First-principles data

an optimally tuned hybrid (PBE-based, with a spin-orbit correction) gives CuGaI₄ (I4̄) a theoretical smallest vertical gap minus fundamental gap at the optimally tuned hybrid level of 0.10 eV. an optimally tuned hybrid (PBE-based, with a spin-orbit correction) predicts that CdO₆PbTe (P312) has a theoretical smallest vertical gap minus fundamental gap at the optimally tuned hybrid level of 0.40 eV. an optimally tuned hybrid (PBE-based) gives vacancy-ordered double perovskite potassium hexachlorotitanate a theoretical smallest vertical gap minus fundamental gap at the optimally tuned hybrid level of 0.01 eV, a tuned short-range exact-exchange mixing parameter of 41.2 % and a WF spread Ω for the orbital used to tune the hybrid of 1.43 Å². an optimally tuned hybrid (PBE-based, with a spin-orbit correction) predicts that F₆MgPd (R3̄) has a theoretical smallest vertical gap minus fundamental gap at the optimally tuned hybrid level of 0.00 eV. an optimally tuned hybrid (PBE-based, with a spin-orbit correction) predicts that Ba₃Cu₂H₈ (R3̄m) has a theoretical smallest vertical gap minus fundamental gap at the optimally tuned hybrid level of 0.41 eV. an optimally tuned hybrid (PBE-based, with a spin-orbit correction) gives rhombohedral bismuth triiodide (R3̄) a theoretical smallest vertical gap minus fundamental gap at the optimally tuned hybrid level of 0.09 eV. an optimally tuned hybrid (PBE-based, with a spin-orbit correction) gives RhF₃ (rhodium trifluoride) (R3̄c) a theoretical smallest vertical gap minus fundamental gap at the optimally tuned hybrid level of 0.10 eV. an optimally tuned hybrid (PBE-based) gives beta-magnesium pyrovanadate a theoretical smallest vertical gap minus fundamental gap at the optimally tuned hybrid level of 0.02 eV, a tuned short-range exact-exchange mixing parameter of 22.8 % and a WF spread Ω for the orbital used to tune the hybrid of 1.00 Å².